Computed values

| Formula | Space group | Case | Functional | Remark | Result | expt. |
|---|---|---|---|---|---|---|
| chalcopyrite silver aluminum telluride | - | substitutional W on the Ag site, 1 in 8 | B1WC | doubtful: a missing or small moment may come from starting with too little spin, or none | computed largest eigenvalue gap in the neighborhood of the Fermi level 0.720 eV; computed E_LUMO − E_HOMO 0.000 eV; total spin moment ms of the cell 1 μ_B; highest spin moment of any atom 0.540 μ_B | undoped AgAlTe2 (chalcopyrite, I-42d): band gap = 2.27 eV (300 K) |
| Ru3Ti2Zr | P4/mmm | - | GAM | doubtful: it includes the strain energy of another functional's geometry | ΔHf -0.63 eV/atom | - |
| Sr3Al2O6 (tristrontium aluminate) | I4/mmm | substitutional S on the O site (next to 2 Al), 1 in 24 | BLYP | doubtful: it includes the strain energy of another functional's geometry | substitutional energy 4.52 eV | - |
| pyrochlore mercury pyroantimonate | - | neutral Hg-on-Sb antisite defect, 44-atom cell | r²SCAN | - | mean radial shift ⟨Δr⟩ of the defect's first neighbours (negative if inward) 0.145 Å; max. displacement of host atoms 0.381 Å | - |
| Au2CuTa | P4/mmm | - | EAM (force field) | doubtful: it relaxed to a cell whose proportions differ from the given one's by over 8% | lowest zone-center optical phonon frequency (negative if imaginary) 75.77 cm-1 | - |
| MgO8Ta2Zr | P2 | neutral H interstitial, 24-atom cell | r²SCAN | - | max. displacement of host atoms 0.187 Å | - |
| CrRh2Te4(110) | C2/m | 11.3 Å film | HSE | - | magnetic moment per atom 0.57 Bohr magnetons per atom | - |
| MoP2 (molybdenum diphosphide) | Cmc21 | - | vdW-DF3-opt2 | - | mean density of states in a window of roughly ±0.4 eV centred on EF 0.181 states/eV per atom | - |
| Ta3Mo | Imma | (110) surface, 7.9 Å film | BEEF-vdW | - | WF 4.19 eV | - |
| InNbO4 | P2/c | (010) surface, 5.8 Å film | SCAN+rVV10 | - | computed band gap Eg 3.56 eV | - |
| BaZnO2 (barium zincate) | P3121 | - | HSE | - | ΔHf -2.11 eV/atom | - |
| FeRhS4 | P21/c | (010) surface, 8.2 Å film | GGA-PBEsol | - | WF 4.86 eV | - |
| S3Zr2 | R-3 | neutral Zr monovacancy (site 1 of 3), 40-atom cell | r2SCAN+SOC | - | mean density of states in a window of roughly ±0.4 eV centred on EF 0.403 states/eV per atom | - |
| Hf2Pd2Te7Cl | C2/m | close pair | r2SCAN+rVV10+SOC | - | mean density of states in a window of roughly ±0.4 eV centred on EF 0.397 states/eV per atom | - |
| Cu3GeO4 | Pmn21 | - | r²SCAN | - | a 6.421 Å; cell length b 5.474 Å; c lattice constant 5.241 Å; density ρ 5.900 g/cm³; average distance from each atom to its closest neighbor 1.829 Å; shortest interatomic distance d_min 1.750 Å | - |
| B2CaLaNi6Pt2 | P6/mmm | neutral La-on-Pt antisite defect, 36-atom cell | GGA-PBEsol | - | mean density of states in a window of roughly ±0.4 eV centred on EF 0.409 states/eV per atom | - |
| Rb2O (rubidium oxide) | R-3m | - | rVV10 | doubtful: the gap is so narrow that the bands may be crossed or inverted | computed band gap Eg 0.08 eV | - |
| monoclinic yttrium oxide | - | substitutional As on the O site (site 5 of 5), 1 in 18 | r2SCAN+D3(BJ) | doubtful: it includes the strain energy of another functional's geometry | substitutional energy 7.83 eV | - |
| Ga4SeS3 | C2/m | sheet, 2 layers | vdW-DF3-opt1 | - | EA 4.19 eV | - |
| AlHfNiPd | P63mc | substitutional Cu on the Ni site, 1 in 8 | r²SCAN | - | mean density of states in a window of roughly ±0.4 eV centred on EF 0.484 states/eV per atom | - |
| Al4CuIr3La2 | C222 | - | rev-vdW-DF2 | - | mean density of states in a window of roughly ±0.4 eV centred on EF 0.674 states/eV per atom | - |
| Ca4MgGa3 | P4/mmm | Ge substituting for Ga (site 1 of 3), 1 in 12 | r2SCAN+SOC | doubtful: it includes the strain energy of another functional's geometry | substitutional energy -0.30 eV | - |
| HgGa2Se2Te2 | C2 | neutral Se vacancy, 35-atom cell, from the pure elements | LDA | doubtful: it includes the strain energy of another functional's geometry | energy of formation 2.39 eV | - |
| CuPt | Pmc21 | substitutional Al on the Pt site (next to 9 Cu and 3 Pt), 1 in 12 | HSE | - | substitutional energy -1.46 eV | - |